First-principles data

compound; symmetry; case; method; remark; result
KTlTe2; I4/mcm; -; r2SCAN+D3(BJ); -; formation energy -0.7 eV per atom
PtRh; #123; -; LDA; -; volume 14 Å³ per atom
strontium scandate (SrSc2O4); #40; -; SevenNet-0 (machine-learned potential); without LO-TO splitting; highest zone-center phonon frequency 711 cm⁻¹
Mg2AgZn2Hg; #12; -; r2SCAN; -; "mean distance from Zn to its 6 nearest neighbours 2.651 Å; mean distance from Hg to its 6 nearest neighbours 2.736 Å"
ScInY2N4; #8; -; TASK; -; hole mass (harmonic mean over directions) 0.738 m_e
LiAuS; #67; -; r2SCAN; -; "lattice constant a 6.189 Å; lattice constant b 6.860 Å; lattice constant c 5.417 Å; density 6.814 g/cm³; mean distance to the nearest neighbour 2.388 Å; mean distance from Au to its 2 nearest neighbours 2.330 Å"
ScMo5; #123; -; vdW-DF-cx; -; density of states within about 0.2 eV of the Fermi level 0.752 states/eV per atom
CsCl-type TiCo; -; -; MVS; -; net magnetic moment 0.5 μB per atom
ordered Sn0.5Ge0.25Si0.25; #160; (0001) plane strained biaxially by +3%; GFN1-xTB (tight binding); -; "energy relative to the unstrained cell 15.26 meV/atom; mean in-plane stress, positive in tension 3.033 GPa"
InMgBi; #216; pressure: 3 GPa; HSE03; -; "density of states within about 0.2 eV of the Fermi level 0.235 states/eV per atom; mean Fermi velocity 7.659 10⁵ m/s"
Y3PdZn2; #123; -; PBEsol; -; lowest optical phonon at the zone centre (negative if imaginary) 72.93 cm⁻¹
ordered Mg0.75Cd0.25O; #187; -; SevenNet-l3i5 (machine-learned potential); -; "elastic constant C44 68.04 GPa; Poisson's ratio (Hill average) 0.348; longitudinal speed of sound in a polycrystal 6.587 km/s; transverse speed of sound in a polycrystal 3.181 km/s; elastic Debye temperature 454.6 K"
HfTa3Nb4; P4/mmm; -; PET-OMat-S (machine-learned potential); -; "shear modulus (Hill average) 16.59 GPa; Young's modulus (Hill average) 48.08 GPa; elastic constant C11 181.8 GPa; elastic constant C12 156.6 GPa; elastic constant C13 138.4 GPa; elastic constant C33 193.5 GPa"
FrRuCl6; R-3; -; PBEsol; not the ground state; bulk modulus 10 GPa
MoCr7; #139; (001) plane strained biaxially by -1%; PBEsol; -; "density of states within about 0.2 eV of the Fermi level 0.719 states/eV per atom; energy relative to the unstrained cell 4.316 meV/atom; mean in-plane stress, positive in tension -5.873 GPa"
Pt3S4TeSe; #8; -; HSE06+D3(BJ); doubtful: it relaxed to a cell whose proportions differ from the given one's by over 8%; energy of mixing from Pt3S4Te2 and Pt3S4Se2 in the C2/m structure 2.929 meV/atom
Cr2TiNbHf2N6; #5; -; BEEF-vdW; doubtful: it includes the strain energy of another functional's geometry; energy of mixing from CrTiHfN3 and CrNbHfN3 in the Imm2 structure -1.010 meV/atom
YbHgSn; #186; (0001) plane strained biaxially by +2%; r2SCAN; -; "density 10.33 g/cm³; mean distance to the nearest neighbour 3.008 Å; shortest distance from Sn to its first shell of neighbours 2.934 Å; longest distance from Sn to its first shell of neighbours 3.540 Å"
W2MoCr; #225; at the lattice parameters of V2MoCr; LDA; -; net magnetic moment 0.0 μB per atom
MgPbCdO2ICl; #8; -; r2SCAN; -; "lowest optical phonon at the zone centre (negative if imaginary) 42.74 cm⁻¹; mean electronic relative permittivity 4.521; long-wavelength refractive index (mean over directions) 2.126"
ordered Li3As0.5Sb0.5; #187; -; TASK; -; mean electron effective mass 0.30 electron masses
TlHF2; R-3m; -; PET-MAD-S 1.6 (machine-learned potential); -; formation energy -1.8 eV per atom
TaNbGe; #69; uniaxially strained by +1% along [001]; r2SCAN; without LO-TO splitting; highest zone-center phonon frequency 298 cm⁻¹
La3Ag2Al; P-3m1; -; HSE06; doubtful: it includes the strain energy of another functional's geometry; formation energy -0.3 eV per atom
TlInBi2S4; #166; 1/1 SL; PBEsol; -; "elastic constant C44 34.15 GPa; Poisson's ratio (Hill average) 0.277; longitudinal speed of sound in a polycrystal 3.341 km/s; transverse speed of sound in a polycrystal 1.857 km/s; elastic Debye temperature 209.2 K"
MgFeF6; #148; -; r2SCAN; doubtful: two programs disagree under PBEsol; lattice constant a 5.031 Å
iridium monoboride (IrB); #63; at the lattice parameters of NiB; HSE06; -; "density of states within about 0.2 eV of the Fermi level 0.177 states/eV per atom; mean Fermi velocity 7.749 10⁵ m/s"
MgPb4S5; Immm; -; r2SCAN; -; hole mass (harmonic mean over directions) 0.275 m_e
Cd2Si2AsSb3; #5; -; r2SCAN+rVV10; -; mean electron effective mass 0.06 electron masses
KLi2SbS4; #121; -; HSE06; -; volume 24 Å³ per atom
In2AlGaAs2Sb2; #6; ε_biax = +3% in the (001) plane, all other strains zero; PBEsol; -; lowest optical phonon at the zone centre (negative if imaginary) 43.77 cm⁻¹
thallium indium disulfide (TlInS2); #160; -; SCAN; -; hole mass (harmonic mean over directions) 0.342 m_e